DFT results

intermetallic NiCu [R-3m], (10-11) slab, 4.3 Å thick layer by DFT-PBEsol → magnetic moment 0.24 μB/atom
barium strontium iron oxide BaSrFe2O6 [P4/mmm], neutral missing barium atom, 40-atom supercell by HSEsol → largest spin moment on one atom 3.614 μB
L21 NbCo2Al, cadmium substitutional on cobalt, doped with 6.25% cadmium by DFT-PBEsol → lattice constant a 5.939 Å, mean distance from the doped site to its 8 nearest neighbours 2.671 Å, change in volume per atom 2.478 %
intermetallic Ba2CaMg3 [P4/mmm], strontium substitutional on calcium, 1/4 substitution by PET-OMat-S (machine-learned potential) → substitution energy 0.04 eV
intermetallic Ti3Ga [Pmmn], (100) slab, 9.2 Å thick layer by optB88-vdW → density of states within about 0.2 eV of the Fermi level 1.214 states/eV per atom
WV2O5N [Pc], far pair by DFT-PBEsol → density of states within about 0.4 eV of the Fermi level 0.452 states/eV per atom, spin polarisation near the Fermi level 64.22 %, net spin moment of the cell 6 μB, largest spin moment on one atom 1.127 μB, interaction energy of the pair (negative for attraction) -0.009 eV
α-V2O5 [Pmmn], manganese substitutional on vanadium, 1/8 substitution by DFT-r2SCAN → net spin moment of the cell 2 μB
intermetallic IrRhCoCu [P3m1] by DFT-PBEsol → density of states within about 0.2 eV of the Fermi level 0.991 states/eV per atom, mean Fermi velocity 3.385 10⁵ m/s, spin polarisation near the Fermi level 16.25 %, shear modulus (Hill average) 110.2 GPa, Young's modulus (Hill average) 288.9 GPa, elastic constant C11 463.3 GPa
Fr5HF4 [I4/m], (001) slab, 9.2 Å thick layer by r2SCAN+D4 → surface energy 0.18 J/m2
tantalum molybdenum tungsten selenide TaMo2WSe8 [Pmm2] by GFN1-xTB (tight binding) → volume 19.1 Å³/atom
intermetallic Co2NiAg [I4/mmm] by DFT-PBEsol (remark: without LO-TO splitting) → highest zone-center phonon 259 cm-1
cadmium zinc sulfide Cd2Zn3S5 [C2], (100) slab, 17.6 Å thick layer by DFT-r2SCAN → ionization potential 5.87 eV